{"compound": "Ca2CoO4", "space_group": "#62", "method": "hybrid DFT (HSE06)", "total magnetic moment per atom [Bohr magnetons per atom]": 0.0}
{"compound": "Ca3Ir4Si4", "space_group": "I-43m", "method": "DFT (r2SCAN)", "total magnetic moment per atom [Bohr magnetons per atom]": 0.0}